DFT results

| compound | space group | case | method | remark | result |
|---|---|---|---|---|---|
| LiTaO3 | R3c | LiNbO3-type structure, in compression along [2-1-10], other stresses relaxed | DFT (PBEsol) | not checked against measurements | compressive σ_ideal (Cauchy stress, first peak) 24.1 GPa; nominal compressive strain at the stress maximum 16 % |
| the gas-phase dissociative electron attachment e⁻ + NEtMe2 → CH2NMe2 + CH3⁻ | - | parent molecule: ethyldimethylamine | PBE0-D3(BJ)//ωB97X-D3(BJ) | not checked against measurements | 0 K thermochemical limit for the reaction 3.36 eV |
| amorphous ternary oxide containing indium and zinc in a mole ratio of 5 to 1 | - | O vacancy (charge +1; the missing O was bonded to 3 In; nearest metals In at 1.8 Å, In at 2.0 Å, In at 2.2 Å, In at 3.6 Å and In at 3.6 Å) | HSE06 on r2SCAN geometries | not checked against measurements; a learned potential made the glass; this form is never the stable one in HSE06 | standard deviation σ of the entire In, Ga and H hyperfine pattern in ESR 282.5 mT; standard deviation of the complete electron paramagnetic resonance line shape from hyperfine coupling to all indium, gallium and hydrogen nuclei but the single largest contributor 22.8 mT; PR_spin (fraction of cell, ≈170 atoms) 0.049 |
| antipolar orthorhombic Pbca HfO₂ with an ytterbium cation fraction of 18.8% and a compensating oxygen-vacancy concentration of 4.69% of O sites | - | fully relaxed, single Hf₂₆Yb₆O₆₁ SQS | HSE06 on r2SCAN+rVV10 geometries | not checked against measurements; the antipolar phase is strongly distorted; 4f levels left out | computed band gap (counting any defect levels) 5.8 eV |